{"compound": "α-In2Se3-type monolayer Al2S2Se (S-Al-S-Al-Se, bottom to top)", "system": "AbBaC stacking (polar) at the polar form's lattice, energy zero at the polar form with the 4-fold metal below", "method": "DFT (PBEsol)", "remark": "not checked against measurements", "total energy referenced to the polar state [meV per 5-atom cell]": 5.56}
{"compound": "zinc at the Σ3 (112)[1-10] symmetric tilt grain boundary in fcc iridium", "system": "Ir substitutional site, 0.5 Å off the boundary plane, 1 solute/0.72 nm²", "method": "r2SCAN meta-GGA", "remark": "this method missed its lab check", "ΔE_seg (bulk Ir substitutional reference, negative = exothermic segregation) [eV]": -0.10}
{"compound": "hexagonal La2O3", "space_group": "P-3m1", "system": "Al on La's site next to interstitial H, charge 0, spin 1/2, about C1 symmetry, nucleus: O with 4 La at 2.33 to 2.39 Å, 2.39 Å from the atom with the most spin", "method": "r2SCAN on HSE06 geometries", "remark": "this charge is never the stable one; the cell is far too small for this state", "¹⁷O quadrupole coupling constant [MHz]": 0.85, "Voronoi spin population of the atom [electrons]": 0.071}
{"compound": "monolayer NbOBr2 in the NbOI2 structure", "system": "at +2% strain along the halogen-bridged axis with the other axis held, in a form with no polar shift, on the polar form's lattice", "method": "HSE06 on r2SCAN+rVV10 geometries", "remark": "not checked against measurements", "relative energy (polar phase set to zero) [meV per 8-atom cell]": 63.44}